First-principles data

Compound	Symmetry	Case	Theory	Result
Rb4ZnCdPbSn	Cm	-	HSE06	density 4.159 g/cm³; mean distance to the nearest neighbour 3.295 Å; lattice constant a 8.672 Å; lattice constant b 11.54 Å; lattice constant c 6.751 Å; β of the conventional cell 90.94 °
Ni2CuAuSn8	P4/mmm	2 + 2 superlattice	PBEsol	volume 21.5 Å³/atom